DFT results

compound, symmetry, theory, average DOS within approximately ±0.2 eV of the Fermi level [states/eV per atom]
rhombohedral Zr2V3Cr, R-3m, hybrid DFT (HSE06), 0.608
tetragonal V7Cu, I4/mmm, DFT (PBEsol), 1.186